Calculated properties

phosphorus atom replacing aluminum at the Σ3 [1-10](111) symmetric tilt grain boundary in RhAl of CsCl type, substituting on the most compressed Al site, one solute atom per 0.61 nm²
functional: r2SCAN
remark: not checked against measurements
energy of the segregated solute minus that of the solute on a substitutional site in bulk RhAl: -0.39 eV